r²SCAN on HSE06 geometries run on alpha-quartz SiO₂, complex of tin at the silicon position and the hydrogen interstitial (Sn_Si–Hᵢ), charge 0, spin 1/2, about C1 symmetry, nucleus: O with 1 Si at 1.59 Å and 1 Sn at 1.94 Å, 1.94 Å from the atom with the most spin (remark: in a test radical the isotropic part was over 25% off the all-electron value) finished: isotropic ¹⁷O hyperfine constant A_iso = -96.1 MHz, anisotropic ¹⁷O hyperfine coupling constant b (A∥ = a + 2b) = -18.6 MHz
HSE06 + one-dimensional multiphonon theory run on InGaZnO4 (P2/m), P on O's site, with its cations ordered, on the O site with 2 Ga + 2 Zn neighbours at a mean 2.03 Å, net spin 1 μB at charge +2 and 0 μB at charge +1 (remark: one charge is never the lowest (negative U); depends on where the coupling is taken; such values missed their lab check badly, and real capture can be far faster) finished: hole trapping cross-section at room temperature, direct multiphonon mechanism, trap charge +1 before capture = 1.7e-18 cm², hole trapping cross-section at 150 K, direct multiphonon mechanism, trap charge +1 before capture = 1.3e-19 cm², hole trapping cross-section at 450 K, direct multiphonon mechanism, trap charge +1 before capture = 5.7e-18 cm², direct multiphonon hole capture coefficient at room temperature for the defect in charge state +1 = 1.4e-11 cm³/s, Ea of the hole-capture cross-section σp(T) around 300 K (initial charge state q = +1) = 0.08 eV
harmonic transition-state theory on RPBE//rev-vdW-DF2 run on reaction Ta(CH3C(CH2)(CH3)N)(N(CH3)2)3* → Ta(N(CH3)2)3* + CH3C(CH2)(CH3)N* on Al-terminated Al3Ta(110) finished: log10 of the forward rate constant in s⁻¹ at 200 °C = -8.9, log10 of the forward rate constant in s⁻¹ at 300 °C = -5.0, log10 of the forward rate constant in s⁻¹ at 400 °C = -2.3, log10 of the reverse rate coefficient in s⁻¹ per surface site at 300 °C, for unit coverages of the reacting species = -2.6
r²SCAN+rVV10 run on otherwise H-covered Si(110), band of the Si-H stretch of SiH bonded to three Si (2 modes per cell) at the reacting site after the step Si2H6(g) → SiH3* + SiH3* (at two bonded surface atoms (bare Ge and bare Ge)), 1.3 nm² cell (remark: the product may have lower forms) finished: mean bond distance of the stretching bonds = 1.492 Å, Cartesian force constant of the bonded pair projected onto the bond axis = 15.9 eV/Å²
harmonic transition-state theory on rev-vdW-DF2 run on the reaction CH3C(C)CC(CH)CH2* + O* → CH2C(C)CC(CH)CH2* + OH* on Ru(10-15) (remark: this method missed its lab check on barriers) finished: log₁₀(k1/s⁻¹), forward step, per site with θ = 1 for each adsorbed reactant, T = 200 °C = 1.8, log₁₀(k1/s⁻¹), forward step, per site with θ = 1 for each adsorbed reactant, T = 300 °C = 3.6, log₁₀(k1/s⁻¹), forward step, per site with θ = 1 for each adsorbed reactant, T = 400 °C = 4.9, log10 of the reverse rate coefficient in s⁻¹ per surface site at 300 °C, for unit coverages of the reacting species = 4.3
r²SCAN+rVV10 run on free-standing (111) slab of polar orthorhombic (Pca21) HfO₂ with 5 cation layers, polar axis [001], F-substituted surfaces, 1 O per 45 Å² on each face exchanged for 2 F apiece (remark: not checked against measurements) finished: interlayer relaxation between cation layers 1 and 2 relative to the bulk (numbered from the positive polar surface) = 1.0 %, interlayer relaxation between cation layers 2 and 3 relative to the bulk (numbered from the positive polar surface) = 0.9 %, interlayer relaxation between cation layers 3 and 4 relative to the bulk (numbered from the positive polar surface) = 1.1 %, interlayer relaxation between cation layers 4 and 5 relative to the bulk (numbered from the positive polar surface) = 1.6 %
ωB97X-D3(BJ) run on gaseous SrCl2⁻, doublet, anion of: strontium dichloride finished: Hirshfeld partial charge on strontium = 0.08 e, net charge on each Cl atom from Hirshfeld population analysis = -0.54 e, Hirshfeld spin population ρ_spin(Sr) = 0.97, Hirshfeld spin population per Cl atom = 0.02
r²SCAN+rVV10 run on bare molybdenum(110), reaction MoO2Br2 → MoO2Br* + Br* at a full inhibitor layer of (dimethylamino)trimethylsilane (bound by SiMe3(NMe2) → SiC5H14N* + ½ H2; 2.0 per nm²), 1.54 nm² of surface per supercell (remark: not checked against measurements; other bonds change too; the inhibitors move aside, over an unknown barrier) finished: transition-state energy referenced to the reactants at infinite separation = -4.37 eV, Ea from the adsorbed state = 0.59 eV, reaction energy from the separated reactants to the adsorbed products = -5.08 eV